Computed values

At the RPBE level, titanium diffusion along the [001]-tilt Σ13 (510) symmetric grain boundary in bcc Mo (remark: the same calculation in r2SCAN missed its lab check) shows an Em(Ti_Mo–V_Mo) along [001] of 1.73 eV, an Em(Ti_Mo–V_Mo) along [1-50] of 3.04 eV, a migration activation energy Em of interstitial(cy) Ti parallel to [001] of 1.33 eV and a migration activation energy Em of interstitial(cy) Ti parallel to [1-50] of 3.82 eV.